| formula | system | theory | result |
|---|---|---|---|
| substitutional Ru at the Rh site of the Σ5 (310)[001] symmetric tilt grain boundary in CsCl-type RhAl | site of lowest segregation energy, one solute atom per 0.84 nm² | r²SCAN | nearest Al neighbour distance from the Ru solute 2.48 Å; nearest Rh neighbour distance from the Ru solute 2.94 Å; Voronoi volume V_V of solute Ru 13.1 Å^3 |
| substitutional Ru at the Al site of the Σ5 (310)[001] symmetric tilt grain boundary in CsCl-type NiAl | site of lowest segregation energy, one solute atom per 0.78 nm² | r²SCAN | nearest Al neighbour distance from the Ru solute 2.38 Å; nearest Ni neighbour distance from the Ru solute 2.57 Å; q_Bader of the Ru solute -1.46 e; Hirshfeld magnetic moment on the Ru solute atom 0.00 μB; Voronoi volume V_V of solute Ru 13.3 Å^3 |
| Ru substituting for Ir at the Σ3 (112)[1-10] symmetric tilt grain boundary in CsCl-type IrAl | most stable site, one solute atom per 0.88 nm² | r²SCAN | nearest Al neighbour distance from the Ru solute 2.56 Å; nearest Ir neighbour distance from the Ru solute 2.98 Å; q_Bader of the Ru solute -1.85 e; Voronoi volume V_V of solute Ru 13.2 Å^3 |